{"compound": "bare (0001)-oriented α-Al2O3 substrate", "system": "ordered monolayer of the amine C4H11N (R-NH2 → RNH2*, R = butyl)", "method": "optB88-vdW on rev-vdW-DF2 geometries", "remark": "this kind of calculation missed its lab check", "packing density with the lowest energy per molecule (out of 2.56, 3.41 and 5.11) [molecules/nm²]": 2.56}
{"compound": "rock salt AlN with Mg on 25% of the cation sites and Ta on 12.5% of the cation sites", "system": "stress-free, one quasi-random Al30Mg12Ta6N48 cell", "method": "r2SCAN meta-GGA", "remark": "the same calculation in HSE06 missed its lab check", "theoretical band gap (counting any defect levels) [eV]": 1.7}
{"compound": "the (101)[010] symmetric tilt grain boundary in rutile SnO2", "method": "r2SCAN meta-GGA", "remark": "from thin grains and few k-points, so it can be tenths of an eV off", "highest occupied level relative to the bulk valence band maximum [eV]": -0.07, "lowest empty level relative to the bulk conduction band minimum [eV]": -0.03}
{"compound": "gas-phase dissociative ionization e⁻ + n-C4F9 → n-C3F7 + CF2⁺ + 2 e⁻", "system": "parent molecule: nonafluorobutyl radical", "method": "PBE0-D3(BJ)//ωB97X-D3(BJ)", "remark": "not checked against measurements", "thermochemical threshold energy at 0 K [eV]": 13.46}
{"compound": "pristine bixbyite Sc2O3(111) surface", "system": "reaction Sc* + Hacac(g) → Sc(acac)* + H* (on O) at a top Sc atom (originally bonded to 5 O), surface unit cell of 1.67 nm²", "method": "RPBE//r2SCAN+rVV10", "remark": "not checked against measurements; a state may be metastable", "reaction energy of the ligand's uptake [eV]": -1.00}
{"compound": "interstitial H in amorphous In-Ga oxide (In:Ga = 2:1)", "system": "mean over 3 sites with 1 Ga around the site, Fermi level at the conduction band minimum, against ½H2", "method": "HSE06 hybrid DFT", "remark": "a learned potential made the glass; not checked against measurements", "formation energy (charge -1, counting only the hydride at -1) [eV]": 1.30}
{"compound": "Ge", "space_group": "Fd-3m, No. 227", "system": "(111) biaxial tension, equal in-plane strains, zero out-of-plane normal stress", "method": "r2SCAN meta-GGA", "volume change (at 0.8% biaxial strain) [%]": 1.3, "volume change (at 2% biaxial strain) [%]": 3.4, "volume change (at 4% biaxial strain) [%]": 6.8, "volume change (at 6% biaxial strain) [%]": 10.2, "volume change (at 8% biaxial strain) [%]": 13.6, "volume change (at 10% biaxial strain) [%]": 17.3}
{"compound": "InGaZnO4 (amorphous, quench rate = 270 K/ps)", "system": "O atom (bonded to 1 In and 2 Ga at 1.81 to 2.15 Å), pristine structure from quench run 6", "method": "LAK on r2SCAN geometries", "remark": "such values missed their lab check; a learned potential made the glass", "quadrupole coupling C_Q of ¹⁷O [MHz]": -4.19}
{"compound": "gas-phase ligand exchange between GeCl4 and Al(CH3)3 to form GeCl3CH3 and Al(CH3)2Cl", "method": "PW6B95-D3(BJ)//ωB97X-D3(BJ)", "remark": "not checked against measurements", "activation enthalpy at 298 K (from separated reactants, singlet path) [kJ/mol]": 39.1}
{"compound": "Ir", "space_group": "Fm-3m, No. 225", "system": "freestanding 0.96 nm thick membrane with (100) surface orientation, made, thickness of 5 atomic planes", "method": "PBEsol on rescaled r2SCAN geometries", "remark": "not checked against measurements", "excess energy over the bulk crystal (0 K) [eV/atom]": 0.604, "excess energy per nominal surface area (0 K) [J/m²]": 3.29}
{"compound": "4H-SiC", "system": "Sc-for-Si substitution, Wyckoff 2a site, 4-fold coordinated by C, mean neighbour distance 1.88 Å", "expt.": "SiC (6H, P63mc): defect level above the valence band 0.24 eV (for Sc, acceptor); SiC (phase not stated): defect level above the valence band 0.5 eV (for Sc, acceptor, thermal activation energy at low concentration)", "method": "HSE06 hybrid DFT", "remark": "less sure for a partly filled d or f shell; the host's gap may be too narrow; not checked against measurements", "transition level above valence band (0/-1) [eV]": 0.44, "transition level below conduction band (0/-1) [eV]": 2.70}
{"compound": "cubic BN", "system": "Ta-for-B substitution, charge state 0, 2 unpaired spins, defect concentration 1e20 cm⁻³", "method": "HSE06 (partly with r2SCAN force constants) + T-matrix and Boltzmann transport", "remark": "the same calculation in r2SCAN missed its lab check; leaves out scattering by the defect's spin or reorientation; the force constants are rough", "mean phonon-defect scattering rate from the mass change alone (3 THz) [ns⁻¹]": 8.3, "mean phonon-defect scattering rate from the mass change alone (4 THz) [ns⁻¹]": 66, "mean phonon-defect scattering rate from the mass change alone (6 THz) [ns⁻¹]": 710, "mean phonon-defect scattering rate from the mass change alone (8 THz) [ns⁻¹]": 120, "mean phonon-defect scattering rate from the mass change alone (12 THz) [ns⁻¹]": 57, "mean phonon-defect scattering rate from the mass change alone (16 THz) [ns⁻¹]": 55}